When ordered Ta0.25Nb0.75N in Imm2 is calculated with PET-MAD-S 1.6 (machine-learned potential), the cell volume per atom is 10.7 A^3/atom.
When ordered Mg0.25Zn0.125Cd0.625O in Pm is calculated with r²SCAN, the cell volume per atom is 14.6 A^3/atom.
When NiCoGeSi in P21 is calculated with MACE-MPA-0 (machine-learned potential), the cell volume per atom is 11.7 A^3/atom.
When NbTiO4 in Cm is calculated with PET-OMat-S (machine-learned potential), the cell volume per atom is 13.1 A^3/atom.